Calculations on CuZn4PS3 in P3m1, No. 156 with a calculation of effective masses (r²SCAN on HSE06's structure, without spin-orbit coupling) (remark: or more) yield a m_h* along the heaviest direction of 50 mₑ.

Calculations on NaAlSiO4 in P1, No. 1 with r²SCAN+rVV10 yield a calculated energy band gap of 5.17 eV.

With r²SCAN, we obtain for InGeP in Imm2, No. 44 a formation energy per atom of -0.19 eV atom⁻¹.

With r²SCAN+rVV10, we obtain for NaGeI3 in Cmc2_1, No. 36 a frequency of the lowest Γ-point optical mode of -18 cm⁻¹ and a maximum zone-center phonon frequency with LO-TO splitting of 175 cm⁻¹.